With r²SCAN, we obtain for an interstitial Fe in fluorinated silica glass (SiOF) containing 7% F (charge +2, mean over cells' lowest sites) (remark: the glass is a bond-switching model) an electrons lost by Fe according to Bader charge analysis of 1.50 e and a total magnetization of 4 μ_B.

Calculations on the point defect Fe_Ta in Ta2AlC [P6_3/mmc] with r²SCAN yield a QTAIM atomic charge q(Fe) of 0.49 e, a μ(Fe) of 2.87 μ_B, a V_rel of -3.2 Å^3 and a closest Fe-C contact of 2.13 Å.